DFT results

Mg-doped Σ5 (310)[001] symmetric tilt grain boundary in bcc W, areal solute density 1.26 atoms/nm² / r2SCAN meta-GGA (remark: this method missed its lab check) / strongest-binding-site segregation energy, relative to the most stable site in bulk W (negative if bound): -0.29 eV